hybrid DFT (HSE06) gives C on Al's site next to Mg on Al's site in alpha-Al2O3 (R-3c) (charge +3, spin 3/2, about C1 symmetry, nucleus: O with 3 Al at 1.86 to 2.00 Å, 2.77 Å from the atom with the most spin) (remark: the ground state is unsure) an isotropic ¹⁷O hyperfine coupling a of -18.1 MHz, an axial ¹⁷O hyperfine coupling b (A∥ = a + 2b) of -36.6 MHz, a quadrupole coupling eQVzz/h of ¹⁷O of -10.8 MHz, a field-gradient asymmetry η of 0.19, a net spin on the atom (in its Voronoi cell) of 0.706 electrons and a net s spin on the atom (in its PAW sphere) of 0.012 electrons.

DFT (PBEsol) predicts that the band of the C-C stretch of CH3 bonded to C (one mode per cell) at the reacting site after the step O-H* + ZnEt2 → O-ZnEt* + C2H6 on hydroxylated m-HfO2(-111) with 2.3 terminal and 2.3 bridging OH groups per nm² (simulation cell of 1.3 nm²) (remark: such values missed their lab check in r2SCAN+rVV10; the product may have lower forms) has a harmonic wavenumber of 1001 cm-1.

DD-PBE0 on HSE06 geometries predicts that N replacing O paired with Mg replacing Ga in β-gallia (charge +3, spin 1/2, on the O site with 3 Ga at a mean 1.91 Å and the Ga site with 6 O at a mean 2.00 Å, about C1 symmetry, nucleus: N with 2 O at 1.34 Å and 1 Ga at 2.17 Å, part of the defect and with the most spin) has an isotropic ¹⁴N hyperfine coupling a of 46.1 MHz, an axial ¹⁴N hyperfine coupling b (A∥ = a + 2b) of 38.6 MHz, a quadrupole coupling eQVzz/h of ¹⁴N of 4.42 MHz and a net spin on the atom (in its Voronoi cell) of 0.639 electrons.

PW6B95-D3(BJ)//ωB97X-D3(BJ) gives the gas-phase oxidative addition Mo(CO)5 + H2S → MoH(SH)(CO)5 (remark: the same calculation in ωB97M-V missed its lab check on transition metals' reaction enthalpies; the path may end in a higher isomer of the product) a reaction enthalpy at 298 K of -31.1 kJ/mol.

r2SCAN+rVV10 gives a single Cr adatom on W(100) (remark: functionals disagree on its spin; the slab's magnetism may be an artefact) a distance to the nearest W atom (at its lowest site) of 2.62 Å, a height above the clean surface's outermost atom (at its lowest site) of 1.44 Å, a Bader charge (at its lowest site) of 0.12 e and a magnitude of its Hirshfeld spin moment (at its lowest site) of 3.47 μB.

r2SCAN+rVV10 gives the ligand transfer F* + BBr3 → Br* + BFBr2, which hands Br to a top Li atom (originally bonded to 5 F) on LiF (100) surface (cell area 1.18 nm²) a length of the new Br-Li bond in the product of 2.55 Å.

hybrid DFT (HSE06) predicts that Sb replacing N in wurtzite aluminum nitride (charge +1, spin 1/2, about C3v symmetry, nucleus: Al with 4 N at 1.88 to 1.89 Å, 4.56 Å from the atom with the most spin, mean of 6 alike) (remark: the isotropic part lacks core polarization) has an isotropic ²⁷Al hyperfine coupling a of 0.49 MHz and an axial ²⁷Al hyperfine coupling b (A∥ = a + 2b) of 0.35 MHz.

DFT (r2SCAN) predicts that a Zn atom (with a share of the trapped electrons; neighbours O at 2.02, 2.02 and 2.03 Å; nearest metal Ga at 2.43 Å; 2.66 Å from the defect) at interstitial H (charge -1; as a hydroxyl; nearest metals Ga at 2.3 Å, Ga at 2.4 Å, Ga at 2.6 Å, Zn at 2.7 Å and Ga at 3.1 Å) in a-GaZnO (Ga:Zn = 5:1) (remark: such values missed their lab check; a learned potential made the glass; metals trap two of the electrons) has a quadrupole coupling C_Q of ⁶⁷Zn of -20.8 MHz and a field-gradient asymmetry η of 0.20.

r2SCAN molecular dynamics predicts that the recoil ejection of Ga from the surface of GaN(0001), with three F for every four top Ga atoms (kick along the outward normal to the Ga atom, which has 3 Ga-N and 2 Ga-F bonds to the surface and lies 1.78 Å below the highest atom, 1.05 nm² cell at 0 K, one trajectory after a recoil of 15.05 eV) has a greatest force pulling the Ga back of 5.99 eV/Å, a rise of the Ga at the greatest force of 0.89 Å, an angle of its flight from the normal (as the Ga comes clear) of 12 degrees, a kinetic energy of its lateral motion (as the Ga comes clear) of 0.16 eV, a kinetic energy of the slab (as the Ga comes clear) of 1.98 eV and a largest displacement in the slab (as the Ga comes clear) of 0.88 Å.

r2SCAN on PBEsol geometries predicts that randomly placed F atoms on Ru sites in Ru2Al3 (I4/mmm) (6.0 per 100 lattice sites, or 15% of the Ru sites) (remark: many defects may have changed form on relaxing; not fully relaxed) has a density of states at the Fermi level of 0.26 states/(eV atom).

r2SCAN+rVV10 predicts that the band of the torsion of OH bonded to Si (mixed with the bend of OH bonded to Hf; one mode per cell) at the reacting site after the step O-HfI3* + H2O → O-HfI2(OH)* + HI (earlier: HfI4 binds at O-H and loses I as HI) on Q³ α-cristobalite SiO2(101) surface (4.9 SiOH nm⁻²) (simulation cell of 1.6 nm²) (remark: such values missed their lab check in r2SCAN+rVV10; the product may have lower forms; less sure, as it couples to atoms that were held) has a harmonic wavenumber of 748 cm-1 and a harmonic wavenumber with D in place of H of 530 cm-1.

RPBE//r2SCAN+rVV10 predicts that the ligand transfer F* + SiCl(CH3)3 → Cl* + SiF(CH3)3, which hands Cl to a top Al atom (originally bonded to 6 F) on α-AlF3(01-12) at its sixfold site (1.92 nm² cell) (remark: r2SCAN+rVV10 missed its lab check on barriers; a higher saddle may lie on the way; a lower path may exist; the barrier may be largely the molecule's release from another site) has an activation barrier (from the adsorbed state) of 2.25 eV, a transition-state energy (relative to the separated reactants) of 2.22 eV and a reverse barrier (from the adsorbed products) of 1.47 eV.

PBEsol ΔSCF on r2SCAN geometries predicts that an In vacancy paired with N replacing P in ZB indium(III) phosphide (charge -3, atom: P with 3 In at 2.52 to 2.53 Å, 2.2 Å from the defect) (remark: such values missed their lab check, which had only other elements; one k-point can split like atoms by about 0.3 eV) has a core-level P 2p binding-energy shift (relative to the perfect crystal) of -1.11 eV.

RPBE on r2SCAN geometries gives one impact of a neutral 25 eV Kr atom on dimerized Si(100) (2×1) with a single F chemisorbed on every dimer atom (along the normal, straight-in line passing 1.31 Å from Si (z = −2.5 Å) and 0.63 Å from Si (z = −3.9 Å), z from the top, slab at 0 K, when the projectile feels its largest force) (remark: not checked against measurements; one trajectory, not a mean) a potential energy (relative to the slab at rest and the projectile far away) of 10.82 eV.

r2SCAN with semicore states gives an O atom (bonded to 2 In, 1 Ga and 1 Zn at 1.87 to 2.20 Å) in amorphous mixed oxide of indium, gallium and zinc in the atomic proportions 3:2:1 (defect-free, melt-quenched sample 8) (remark: such values missed their lab check; a learned potential made the glass) a quadrupole coupling C_Q of ¹⁷O of -2.77 MHz.

RPBE predicts that an O vacancy near the SiO2/GaN interface, polar faces of GaN (3.0 Å into the amorphous SiO2 from interface 1, the Ga face, (0001), of GaN against SiO2, total charge 0, reaction: among the atoms of Si-Si + HF, a step that breaks Ga-F, Si-Si and O-H and forms Ga-H, Si-F and Si-F) (remark: one path at one site in one model; not checked against measurements) has a reaction energy (final less initial state) of -0.96 eV.

transition-state theory on HSE06-D3(BJ)//r2SCAN+rVV10 with a ωB97M-V cluster correction gives the reaction N-Si(SiCl3)(NH2)2* + NH3 → N-Si(NH2)3* + SiHCl3 (co-reactant's ligand exchange; following N-H* + Si2Cl6 → N-Si(SiCl3)Cl2* + HCl and then N-Si(SiCl3)Cl2* + NH3 → N-Si(SiCl3)Cl(NH2)* + HCl and then N-Si(SiCl3)Cl(NH2)* + NH3 → N-Si(SiCl3)(NH2)2* + HCl; the grafted Si is bonded to one NH of the surface; SiCl3 = trichlorosilyl) on β-Si3N4(0001) with 6.0 NH2 and 6.0 NH per nm² (1.50 nm² cell) (remark: r2SCAN+rVV10 missed its lab check on barriers) a log10 of the rate of crossing the barrier in s⁻¹ (from the gas at 1 Torr, per free site, 100 °C) of -3.3, a log10 of the rate of crossing the barrier in s⁻¹ (from the gas at 1 Torr, per free site, 200 °C) of -2.3, a log10 of the rate of crossing the barrier in s⁻¹ (from the gas at 1 Torr, per free site, 300 °C) of -1.7, a log10 of the rate of crossing the barrier in s⁻¹ (from the gas at 1 Torr, per free site, 400 °C) of -1.2, a log10 of the rate constant of crossing the barrier in s⁻¹ (from the adsorbed state, 100 °C) of 1.9 and a log10 of the rate constant of crossing the barrier in s⁻¹ (from the adsorbed state, 200 °C) of 3.8.

DFT (r2SCAN) predicts that BAs (F-43m) with a substitutional sulfur concentration of 1.1×10²¹ cm⁻³ (3.12% of the arsenic sublattice) (neutral dopants in a periodic supercell, undoped r2SCAN lattice parameters, without SOC) (remark: the same calculation in HSE06 missed its lab check) has a calculated change in the band gap on doping (between the host-like band edges) of -0.021 eV.

ωB97X-D3(BJ) gives the activated complex of the bimolecular gas-phase abstraction in which SiH2I2 and SiCl3 react to form SiH2I and SiCl3I (on the doublet potential energy surface) a magnitude of the imaginary frequency of 122 cm-1, a total Hirshfeld charge on the first reactant's atoms of 0.02 e and a net spin population on the first reactant's atoms of 0.58.

LAK on r2SCAN geometries predicts that an In atom (neighbours O at 2.12, 2.17, 2.18, 2.22 and 2.38 Å; H at 1.95 Å; nearest metal In at 3.06 Å; 1.92 Å from the defect) at an O vacancy holding one H (charge +1; as H on metal; the missing O was bonded to 3 In; nearest metals In at 1.9 Å, In at 2.0 Å, In at 2.1 Å, In at 3.6 Å and In at 3.7 Å) in a-InZnO (In:Zn = 5:1) (remark: such values missed their lab check, which had only other elements; a learned potential made the glass) has a quadrupole coupling C_Q of ¹¹⁵In of 172 MHz and a field-gradient asymmetry η of 0.19.

DFT (r2SCAN) predicts that an O atom (bonded to 2 Ga and 1 Zn; 2.37 Å from the defect) at interstitial H (charge -1; as H on metal; nearest metals Ga at 1.6 Å, Zn at 1.8 Å, Ga at 3.1 Å, In at 3.2 Å and Ga at 3.3 Å) in amorphous In-Ga-Zn oxide (In:Ga:Zn = 1:3:2) (remark: not checked against measurements; a learned potential made the glass; usually not the lowest form at this charge; without the cell's charged background, about 0.2 eV higher per unit of positive charge; with the core hole its sign may differ) has an initial-state O 1s binding-energy shift (relative to its element's mean in the defect-free film) of -0.36 eV and an initial-state O 1s binding-energy shift (relative to the same atom without the defect) of -0.21 eV.

r2SCAN+rVV10//rev-vdW-DF2 predicts that the reaction Al(dmap)* → Al* + dmap* on Al-terminated Ni2Al3(10-11) (dmap: 1-dimethylamino-2-propoxide) (remark: the same calculation in rev-vdW-DF2 missed its lab check; DFT didn't follow the whole path) has an activation barrier from the adsorbed reactant of 0.83 eV.

r2SCAN+rVV10//rev-vdW-DF2 gives the reaction HCOOH* → HCOO* + H* on Ir(111) precovered with 2.9 CH2CHCH2 per nm² (1.03 nm² cell) (remark: not checked against measurements) a reaction energy (each species adsorbed separately) of -0.96 eV.

r2SCAN+rVV10 gives the band of the antisymmetric C-H stretch of CH3 bonded to N (4 modes per cell) at the reacting site after the step SiMe3(NMe2) → SiMe3* + NMe2* on adsorbate-free Cu(110) (simulation cell of 1.1 nm²) (remark: such values missed their lab check in r2SCAN+rVV10; the product may have lower forms) a harmonic wavenumber of the band's lowest mode of 2990 cm-1 and a harmonic wavenumber of the band's highest mode of 3007 cm-1.

rev-vdW-DF2 predicts that monolayer boron phosphide on a polar monolayer of CuInP2Se6 (2×2 on 1×1 cells, the polar layer strained to fit, the polar layer's dipole towards boron phosphide, which lies on its side with the Cu) (remark: not checked against measurements) has an electrostatic potential step (vacuum above minus below) of 0.430 V.

HSE06 ΔSCF gives a Si atom (bonded to 1 H at 1.48 Å and 3 Si at 2.31 to 2.33 Å; bonded to the added H; 2.1 Å into the Si from the interface) at a Si vacancy with added 3 H (charge 0; spin moment 1 μB; 3.3 Å into the Si from the interface) in a stack of SiO2 on Si(001) (model 3) (remark: atoms' shifts narrowly missed their lab check; one small model of the interface; the mean of any spin-split line; the frozen core made Si's shifts 12% too large in test molecules) a core-level Si 2p binding-energy shift (relative to the mean line inside the Si without the defect) of -0.19 eV.

RPBE gives a 3-atom Cu cluster on θ-TaN(0001), with a full layer of NH in the places of the next N (unreacted with the surface) (remark: the same calculation in r2SCAN+rVV10 missed its lab check; another search's cluster is lower in this method; rests on an intact structure that is metastable against reacting with the surface; an idealized termination) an energy of the heaped or upright form less the flat-lying form of -2.07 eV.

DFT (r2SCAN) gives a free-standing 0.72 nm thick (100) film of ditantalum silicide (I4/mcm, No. 140) (7 atomic layers, symmetric Si termination) (remark: not checked against measurements) an excess energy over the bulk crystal (0 K, surplus atoms referred to diamond Si) of 0.623 eV/atom and an excess energy per nominal surface area (0 K, surplus atoms referred to diamond Si) of 2.24 J/m².

r2SCAN+rVV10 predicts that WF6 adsorbed on TiN(111), with a full layer of F in the places of the next N (coverage 1.08 per nm², intact) (remark: not checked against measurements; an idealized termination) has an adsorption energy (negative if bound) of -0.44 eV.

HSE06-D3//r2SCAN+rVV10 predicts that N2 adsorbed on bare MgO(100) (coverage 0.71 per nm², intact) has an adsorption energy (negative if bound) of -0.22 eV.

RPBE on r2SCAN geometries predicts that V on W's site in amorphous Ta40W35Si25 (mean over sites) (remark: not checked against measurements; a learned potential made the glass; the electronic state varies in some hops; only 2 sites gave a value; sites were chosen for an easy hop of the host's atom) has a barrier to hop into a neighbouring W vacancy of 1.21 eV and an activation energy of the vacancy hop relative to W's own (barrier difference less binding) of -0.26 eV.

LAK on r2SCAN geometries gives an O atom (neighbours Zn at 1.95 Å (which has 4 O), Zn at 1.97 Å (4 O), Zn at 1.99 Å (4 O), Zn at 2.01 Å (4 O); 2.16 Å from the defect) at an O vacancy (charge +2; the missing O was bonded to 4 Zn; nearest metals Zn at 2.1 Å, Zn at 2.4 Å, Zn at 2.5 Å, Zn at 2.5 Å and Zn at 3.0 Å) in a-GaZnO (Ga:Zn = 1:5) (remark: such values missed their lab check; a learned potential made the glass) a quadrupole coupling C_Q of ¹⁷O of -1.16 MHz and a field-gradient asymmetry η of 0.89.